compound & space group & case & functional & work function [eV] \\
\hline
CuGePS(10-11) surface & #160 & terminated by a half-occupied layer of S over Cu & r2SCAN & 5.6 \\
Ba3Ga4Si2 & C2/m & (100) surface, ending in Ga over Si & r2SCAN & 3.8 \\
Ca-Y-Cu compound CaY2Cu3 & #123 & (100) surface plane, terminated by CaY2 over 3 Cu & r2SCAN & 3.2 \\
Sc-Pd-Au-Zn compound Sc4Pd2AuZn & #166 & (10-11) surface plane, terminated by Pd over Sc & r2SCAN & 3.7 \\
Ta2Mo2C3 (tantalum molybdenum carbide) & #12 & (31-1) surface plane, terminated by Mo over Ta2C3 & r2SCAN & 3.9 \\
W-Be compound WBe22 & #227 & (110) surface plane, terminated by a half-occupied layer of Be over 2 Be and 5 Be & r2SCAN & 4.7 \\
Yb8Si11 (ytterbium silicide) & #44 & (011) surface plane, terminated by Si over YbSi & r2SCAN & 4.1 \\
LaMnNiGe2 (lanthanum manganese nickel germanide) & #119 & (103) surface plane, terminated by Ni over Ge & r2SCAN & 4.0 \\
IrAl4Ge (iridium aluminum germanide) & #141 & (001) surface plane, terminated by IrGe over 4 Al & r2SCAN & 4.7 \\
La-Cu compound LaCu2 & #191 & (10-10) surface plane, terminated by Cu over La & r2SCAN & 4.0 \\
Zr3Zn3N (zirconium zinc nitride) & #227 & (100) surface plane, terminated by a half-occupied layer of Zr over Zr & r2SCAN & 3.2 \\
Co-Fe-Al compound Co2FeAl & #123 & (001) surface plane, terminated by Co over Fe & r2SCAN & 4.1 \\
Sc-Rh-Zn compound Sc3Rh4Zn & #166 & (10-11) surface plane, terminated by Zn over Rh & r2SCAN & 4.0 \\
CaZn2Al2 & I4/mmm & (101) surface, ending in Al over Zn & r2SCAN & 4.5 \\
Ba-Mg-In compound Ba2MgIn7 & #115 & (001) surface plane, terminated by Ba over In & r2SCAN & 2.1 \\
ScFeB4 (scandium iron boride) & #55 & (100) surface plane, terminated by B (out of ScFeB) over B, ScFe (out of ScFeB) and B & r2SCAN & 4.7 \\